Computed values

amorphous InGaZnO$_{4}$ with a low mass density of 5.53 g cm⁻³, O atom (bonded to 1 In, 1 Ga and 1 Zn; 3.45 Å from the defect) at interstitial H (charge -1; as a hydroxyl; nearest metals In at 2.5 Å, Ga at 2.5 Å, Ga at 2.6 Å, Zn at 2.6 Å and In at 3.1 Å) by r²SCAN (remark: not checked against measurements; a learned potential made the glass; metals trap two of the electrons, and in HSE06 such forms are almost never as stable as charge +1; includes a lasting rearrangement of the glass; without the cell's charged background, about 0.2 eV higher per unit of positive charge; with the core hole its sign may differ) → O 1s binding energy shift without final-state effects, relative to the O average in the defect-free film -0.38 eV, initial-state chemical shift of the O 1s XPS binding energy from the same atom's defect-free value 0.01 eV